Computed values

Q: What does harmonic transition-state theory on rev-vdW-DF2 give for the reaction RuO2* → RuO* + O* on Ru(10-15) (remark: this method missed its lab check on barriers)?
A: The log10 of the forward rate constant in s⁻¹ (200 °C) is 9.1, the log10 of the forward rate constant in s⁻¹ (300 °C) is 9.7, the log10 of the forward rate constant in s⁻¹ (400 °C) is 10.2, the log10 of the backward rate constant in s⁻¹ (300 °C, per site at unit coverages) is 4.9 and the log10 of the reaction probability per collision from the gas (300 °C) is 0.0.